Simulation summary

[r2SCAN with independent particles and HSE06's gap, where absorption reaches 1 per μm] Ba7Sr6Hg(O2)14 (space group P-1), gap: HSE06, wavelength: 589, thickness: 500: photon energy at which absorption reaches 1 per μm = 3.33 eV